tetragonal Pb2ZrNbO6 (P4/mmm), +2% biaxial strain in the (001) plane
functional: PBEsol
volume: 14 Å^3/atom

orthorhombic BaSrRu2O6 (Amm2)
functional: PBEsol
volume: 12 Å^3/atom

AsGa3N4 (P3m1)
functional: PBEsol
volume: 12 Å^3/atom

MgAu2PbSn2 (R3m)
functional: PBEsol
volume: 24 Å^3/atom

orthorhombic NbCrN2 (Pmm2), +2.4% uniaxial strain along [001]
functional: PBEsol
volume: 9 Å^3/atom

hexagonal AlIn3N4 (P-6m2)
functional: PBE+D3(BJ)
volume: 19 Å^3/atom

orthorhombic Dy12Mn2Co3Pb (Immm)
functional: PBE
volume: 25 Å^3/atom

monoclinic HfPtS4 (P2/m), -3.6% biaxial strain in the (100) plane
functional: PBE+D3(BJ)
volume: 19 Å^3/atom

orthorhombic BiGaS2Te (Imm2)
functional: PET-MAD-S 1.6 (machine-learned potential)
volume: 34 Å^3/atom

hexagonal ScV2N2Br (P-6m2), +1.5% uniaxial strain along [1-100]
functional: PW91
volume: 13 Å^3/atom

tetragonal TiHfCN (P4/mmm), +0.5% biaxial strain in the (001) plane
functional: PBE
volume: 11 Å^3/atom

hexagonal WMoP2Br2 (P-6m2), at 0.5 GPa
functional: vdW-DF-cx
volume: 18 Å^3/atom

Zn5SSe2Te2 (R3m)
functional: Stillinger-Weber (force field)
volume: 25 Å^3/atom

orthorhombic FeNi2Pt (Pmmm)
functional: r²SCAN+rVV10
volume: 12 Å^3/atom

orthorhombic WPt (Pmma)
functional: LDA
volume: 15 Å^3/atom

tetragonal MgAg2GeTe4 (I-4), -0.8% biaxial strain in the (001) plane
functional: PET-MAD-S 1.6 (machine-learned potential)
volume: 32 Å^3/atom